Calculated properties

Crystal; Space group; System; Functional; Remark; Result
Ba7TeSe5; #63; -; r2SCAN+rVV10; -; magnetic moment 0.00 μB/atom
Fe2SiO4; R-3; at 600 K; r2SCAN+U; -; "lattice thermal conductivity (a) 4.9 W/(m K); lattice thermal conductivity (b) 4.9 W/(m K); lattice thermal conductivity (c) 5.0 W/(m K)"
α-CaSiO3; #15; vacant oxygen site (Va_O), 8f site at (0.15, 0.15, 0.19); r2SCAN with HSE06 band edges; further charges may be stable; "transition level above valence band (+2/+1) 2.12 eV; transition level below conduction band (+2/+1) 4.42 eV"
RbAuCl4; C2/c; -; r2SCAN+SOC; The holes are so heavy that they may hop rather than move in bands, which the calculation assumes; "undoped conductivity over relaxation time (best conducting, 900 K) 4.2e-05 ×10¹⁸ per Ω m s; undoped conductivity over relaxation time (second, 900 K) 2.3e-05 ×10¹⁸ per Ω m s; undoped conductivity over relaxation time (third, 900 K) 7.6e-06 ×10¹⁸ per Ω m s"
Ba6IrPdAu2; R3; 193Ir Mössbauer spectrum; r²SCAN; -; "quadrupole splitting (Ir) -0.12 mm/s; field gradient Vzz (Ir) -0.80 ×10²¹ V/m²; field gradient's asymmetry (Ir) 0.00"
Ca3Pd7Au2; #166; -; r²SCAN; -; "field gradient Vzz (Au) -23.1 ×10²¹ V/m²; field gradient's asymmetry (Au) 0.00; quadrupole coupling size (Au) 306 MHz; highest NQR line (Au) 153 MHz"
Lu2Sn2O7; #227; hole-type charge carriers; HSE06+SOC; -; "Seebeck coefficient at 300 K (doping 1e+18 per cm³) 677 μV/K; Seebeck coefficient at 300 K (doping 1e+19 per cm³) 480 μV/K; Seebeck coefficient at 300 K (doping 1e+20 per cm³) 288 μV/K; Seebeck coefficient at 300 K (doping 1e+21 per cm³) 116 μV/K"
SrZr(PO4)2; #2; strontium-on-zirconium antisite defect (Sr_Zr), growth conditions giving the lowest defect formation energy; r2SCAN with HSE06 band edges; further charges may be stable; formation energy with Fermi level in mid gap 0.94 eV
Ba3P6O6N8; #147; native nitrogen interstitial (N_i); r2SCAN with HSE06 band edges; further charges may be stable; transition level above valence band (+3/+2) 0.62 eV
SrCa2RhO5; #71; -; r2SCAN+SOC; -; "magnetic anisotropy constant 0.19 MJ/m³; magnetic anisotropy energy 0.14 meV per magnetic atom"
La3CoBi; Cmmm; -; r2SCAN+rVV10; -; resistivity times mean free path along worst axis 58.5 ×10⁻¹⁶ Ω m²
KZn2(BO3)Cl2; #155; sulfur dopant on a chlorine site (S_Cl); HSE; -; "transition level above valence band (+3/+2) 0.09 eV; transition level below conduction band (+3/+2) 5.50 eV; transition level above valence band (+2/+1) 0.45 eV; transition level below conduction band (+2/+1) 5.14 eV; transition level above valence band (+1/0) 1.58 eV; transition level below conduction band (+1/0) 4.01 eV"
Lu2MgCrO6; P-1; -; r2SCAN+SOC; -; "orbital moments (spins along [0.63 1 0.53], Cr) -0.035 μB; orbital moments (spins along [1 0.16 0.02], Cr) -0.032 μB"
Rh14IrPt; #38; -; r²SCAN; -; "field gradient Vzz (Ir) -0.92 ×10²¹ V/m²; field gradient's asymmetry (Ir) 0.82; quadrupole coupling size (Ir) 18.2 MHz; highest NQR line (Ir) 10.1 MHz; field gradient Vzz (Pt) 1.39 ×10²¹ V/m²; field gradient's asymmetry (Pt) 0.31"
Zn5TeSe4; #119; -; HSE06+SOC; -; undoped Seebeck coefficient with scattering by density of states (900 K) -1035 μV/K
Ba2Sn3O8; #12; antimony dopant on a tin site (Sb_Sn), 2a position (0, 0, 0), optimal growth conditions for forming this defect; r2SCAN with HSE06 band edges; further charges may be stable; formation energy with Fermi level in mid gap -0.91 eV
pyrochlore Pt2In2O7; -; mobile electrons; HSE06+SOC; -; "Seebeck coefficient at 300 K (doping 1e+20 per cm³) -51 μV/K; Seebeck coefficient at 300 K (doping 1e+21 per cm³) -83 μV/K"
MgCrNi6; P4/mmm; -; r2SCAN+SOC; -; "orbital moments (spins along c, Cr) 0.003 μB; orbital moments (spins along a, Cr) -0.002 μB"
TaRuRhPt; #47; -; r²SCAN; -; "field gradient's asymmetry (Rh) 0.27; field gradient Vzz (Pt) 4.98 ×10²¹ V/m²; field gradient's asymmetry (Pt) 0.07"
V2Ni9Sn; #123; -; r²SCAN; -; "Curie temperature 137 K; mean field temperature 158 K; Curie Weiss temperature 158 K; magnon bandwidth 141 meV; spin wave stiffness 899 meV Å²; exchange stiffness 4.1 pJ/m"
MnAuSe2; #166; 197Au Mössbauer effect; r²SCAN; -; "quadrupole splitting (Au) -4.34 mm/s; field gradient Vzz (Au) -40.9 ×10²¹ V/m²; field gradient's asymmetry (Au) 0.00"
tetragonal ZnP2; -; mobile electrons; r2SCAN+SOC; -; "highest power factor over relaxation time (300 K) 6.4 ×10¹⁰ W/(m K² s); highest power factor over relaxation time (600 K) 15 ×10¹⁰ W/(m K² s); highest power factor over relaxation time (900 K) 29 ×10¹⁰ W/(m K² s)"
BeCdSn2As4; #82; interstitial hydrogen (H_i); HSE; -; "transition level above valence band (+1/-1) 0.70 eV; transition level below conduction band (+1/-1) 0.14 eV"
La2Ni3IrAs4; #115; 193Ir Mössbauer effect; r²SCAN; -; "quadrupole splitting (Ir) -2.02 mm/s; field gradient Vzz (Ir) -13.1 ×10²¹ V/m²; field gradient's asymmetry (Ir) 0.00"